DFT results

BeMg4S3Te2 (space group #160) was studied in DFT (r2SCAN), where its reciprocal of the direction-averaged inverse hole effective mass equals 0.522 m_e.
Within r2SCAN+D3(BJ)-ATM, NbSbP2O10 (space group #99) (remark: doubtful: it includes the strain energy of another functional's geometry) is found to have a formation energy from the elements of -2.3 eV atom⁻¹.
Within PET-MAD-S 1.6 (machine-learned potential), Cs2TeI3Cl3 (space group #42) (remark: doubtful: the cell and its end members may not have kept one structure) is found to have a mixing enthalpy with respect to Fm-3m Cs2TeI6 and Fm-3m Cs2TeCl6 of 23.91 meV atom⁻¹.
ordered Ba0.25Sr0.75O (space group #221) (-2% biaxial strain in the (001) plane) was studied in LDA+SOC, where its mean atomic volume equals 17 Å^3/atom.